A Zn atom (bonded to 4 O; 2.81 Å from the defect) at interstitial H (charge -1; as a hydroxyl; nearest metals Zn at 2.5 Å, Ga at 2.6 Å, In at 2.7 Å, Zn at 2.8 Å and Ga at 3.0 Å) in InGaZnO$_{4}$ in a low-density amorphous state at 5.53 g/cm³ was studied in LAK on r2SCAN geometries (remark: such values missed their lab check; a learned potential made the glass; the structure isn't a minimum in HSE06; metals trap two of the electrons, and in HSE06 such forms are almost never as stable as charge +1; includes a lasting rearrangement of the glass), where its ⁶⁷Zn quadrupolar coupling constant C_Q equals 27.2 MHz.